formula, symmetry, case, method, result
C2CrTa2, R-3m, FM state, GGA-PBE, density of states within about 0.4 eV of the Fermi energy 0.564 states/eV per atom; spin polarisation in the vicinity of the Fermi level 53.00 %; maximum atom-resolved spin moment 1.431 μB
Cu3Sn, Fm-3m, cell parameters taken from Ge3Sn, GGA-PBEsol, mean nearest-neighbour distance 2.974 Å; average of the 8 shortest interatomic distances from the Cu site 2.974 Å